Cs3Ce3PaSe8 (cesium cerium protactinium selenide) in #166 by r²SCAN+rVV10 → electrons per atom (filled shells, Pa 5f) 1.8, band centre from the valence band top (filled shells, Pa 5f) -1.00 eV, electrons per atom (filled shells, Se 4p) 4.7, band centre from the valence band top (filled shells, Se 4p) -2.86 eV